First-principles data

With the learned potential PET-OMATPES, at its own relaxed structure and not DFT's, we obtain for Fe2RuCl6 (R-3, no. 148) a volume, as a learned potential alone relaxes it of 21.56 Å³ per atom, a formation energy, as a learned potential alone relaxes it of -0.899 eV per atom and an energy above rivals, as a learned potential alone relaxes it of 46 meV per atom.

Calculations on Ni6GeSbTe (P3m1) with a learned potential, which relaxed it where DFT didn't yield a volume, as a learned potential alone relaxes it of 14.82 Å³ per atom, a formation energy, as a learned potential alone relaxes it of -0.215 eV per atom and an energy above rivals, as a learned potential alone relaxes it of 88 meV per atom.

Calculations on Cr2Ir3Cu3 (P-6m2) with a learned potential, which relaxed it where DFT didn't yield a volume, as a learned potential alone relaxes it of 12.77 Å³ per atom, a formation energy, as a learned potential alone relaxes it of -0.086 eV per atom and an energy above rivals, as a learned potential alone relaxes it of 59 meV per atom.

With a learned potential, which relaxed it where DFT didn't, we obtain for LaBiS3 (P21/m) a volume, as a learned potential alone relaxes it of 26.80 Å³ per atom, a formation energy, as a learned potential alone relaxes it of -1.310 eV per atom and an energy above rivals, as a learned potential alone relaxes it of 107 meV per atom.